Q: What does rVV10 give for C4Te6 in P21/c?
A: The CBM effective mass is 0.64 mₑ.

Task: estimate the GAM result for AgInOS in P21/c (remark: doubtful: the gap is so narrow that the bands may be inverted).
Answer: CBM effective mass 0.33 mₑ

Task: estimate the HSE06 result for PbIn2SnO6 in R-3 (at 3 GPa).
Answer: CBM effective mass 0.30 mₑ

Q: What does SCAN+rVV10 give for trigonal PbTlSbBr₆ in P312, #149?
A: The CBM effective mass is 0.55 mₑ.

Q: What does PBEsol give for BaAs2O6 in C2/c (+0.75% uniaxial strain along [001])?
A: The CBM effective mass is 0.47 mₑ.

Task: estimate the LDA result for C14H4S12 in P-1.
Answer: CBM effective mass 2.25 mₑ

Task: estimate the r²SCAN result for triclinic Bi₂SbAsS₆Se₂ in P1, #1 (constrained to the In₂SbAsS₆Se₂ lattice) (remark: doubtful).
Answer: CBM effective mass 1.22 mₑ

Q: What does M06-SX give for tetragonal Al₄C₂SSe in I4̄, #82?
A: The CBM effective mass is 0.30 mₑ.

Q: What does PBEsol give for CsAlS2 in C2/c (-2.25% uniaxial strain along [010])?
A: The CBM effective mass is 0.32 mₑ.

Task: estimate the LDA result for chrysene (C₁₈H₁₂) (at 2 GPa).
Answer: CBM effective mass 1.04 mₑ

Task: estimate the PBEsol result for Pb2AlNbO6 in Fm-3m (+1.2% uniaxial strain along [110]).
Answer: CBM effective mass 0.55 mₑ

Task: estimate the r²SCAN result for cubic lithium arsenate in P4̄3n, #218 ((001) biaxial strain, ε = +3%).
Answer: CBM effective mass 0.58 mₑ